HSE06 ΔSCF on r²SCAN+rVV10 geometries predicts that a surface Hf atom (bonded to 7 O and H; 2.0 Å below the adsorbate-free surface's top heavy atom) beside intact adsorbed trisilylamine on (-111)-oriented monoclinic HfO2 after surface hydroxylation (2.3 × 10¹⁴ terminal and 2.3 × 10¹⁴ bridging OH groups/cm²) (adsorbed at a surface density of 0.76 × 10¹⁴ per cm²) (remark: its lab check passed, but had no case like this; its calibration, in a metal, may not carry over; less sure for a transition metal in a compound) has a BE(Hf 4f7/2) relative to E_vac of the surface prior to adsorption (single-line experimental calibration) of 21.50 eV.
r²SCAN ΔSCF on r²SCAN+rVV10 geometries predicts that a Hf atom (in C6H20HfN3O3Sn; bonded to 2 O and 3 N) of the adsorbed product of the step Sn-O-H* + Hf(NMe2)4 → Sn-O-Hf(NMe2)3* + HNMe2 (earlier: SnCl4 binds at O-H and loses Cl as HCl, then H2O replaces the grafted group's Cl with OH, releasing HCl (three times)) on SiO2(101) (α-cristobalite, single SiOH: 4.9 nm⁻²) (adsorbed at a surface density of 0.61 × 10¹⁴ per cm²) (remark: its lab check passed, but had no case like this; its calibration, in a metal, may not carry over; the product may have lower forms; less sure for a transition metal in a compound) has a BE(Hf 4f7/2) relative to E_vac of the surface prior to adsorption (single-line experimental calibration) of 21.58 eV.
HSE06 ΔSCF on r²SCAN+rVV10 geometries predicts that a Hf atom (bonded to 4 I, and to 2 N of the surface) of intact adsorbed HfI4 on amorphous Si3N4 (NH2: 4.3 nm⁻², NH: 4.3 nm⁻²) (adsorbed at a surface density of 0.86 × 10¹⁴ per cm²) (remark: its lab check passed, but had no case like this; one small patch, and a learned potential made the glass; the surface is metastable, as it has a lower form; its calibration, in a metal, may not carry over; at best metastable, as a reacted form is lower; less sure, as electrons probably drifted into a level that the hole pulls down; less sure for a transition metal in a compound) has a BE(Hf 4f7/2) relative to E_vac of the surface prior to adsorption (single-line experimental calibration) of 20.94 eV.